When NpK₂O₂Br₄ in C2/m is calculated with r2SCAN+U, the magnitude of C_Q(O) is 0.869 MHz, the frequency of the uppermost O NQR line is 0.260 MHz, the Br-site V_zz is -12.3 ×10²¹ V/m², the EFG asymmetry (Br) is 0.90, the magnitude of C_Q(Br) is 91.5 MHz and the frequency of the uppermost Br NQR line is 51.5 MHz.
When Al₃Ag₆La₂ in P6̄2m is calculated with r²SCAN, the magnitude of C_Q(Al) is 2.00 MHz and the frequency of the uppermost Al NQR line is 0.596 MHz.
When NOF in P212121 is calculated with r2SCAN+rVV10, the magnitude of C_Q(O) is 6.71 MHz, the frequency of the uppermost O NQR line is 1.83 MHz, the F-site V_zz is 18.4 ×10²¹ V/m² and the EFG asymmetry (F) is 0.30.
When SnVHf in P4/nmm is calculated with r²SCAN, the magnitude of C_Q(V) is 0.624 MHz, the frequency of the uppermost V NQR line is 0.134 MHz, the Sn-site V_zz is -1.26 ×10²¹ V/m² and the EFG asymmetry (Sn) is 0.00.
When Cu₂MgLa₂ in P4/mbm is calculated with r²SCAN, the magnitude of C_Q(Mg) is 3.11 MHz, the frequency of the uppermost Mg NQR line is 0.934 MHz, the Cu-site V_zz is 4.82 ×10²¹ V/m², the EFG asymmetry (Cu) is 0.37, the magnitude of C_Q(Cu) is 25.6 MHz and the frequency of the uppermost Cu NQR line is 13.1 MHz.
We ran r²SCAN on PdNiTe in Pnma and found that its magnitude of C_Q(Pd) is 33.6 MHz, its frequency of the uppermost Pd NQR line is 9.72 MHz, its Te-site V_zz is -4.84 ×10²¹ V/m² and its EFG asymmetry (Te) is 0.85.
When Ga₃NiLa₃Ge₂ in P6̄2m is calculated with r²SCAN, the magnitude of C_Q(Ni) is 6.19 MHz, the frequency of the uppermost Ni NQR line is 3.09 MHz, the Ga-site V_zz is -6.46 ×10²¹ V/m², the EFG asymmetry (Ga) is 0.37, the magnitude of C_Q(Ga) is 26.7 MHz and the frequency of the uppermost Ga NQR line is 13.7 MHz.
We ran r²SCAN on HfScSe₃ in C2/m and found that its magnitude of C_Q(Hf) is 481 MHz and its frequency of the uppermost Hf NQR line is 102 MHz.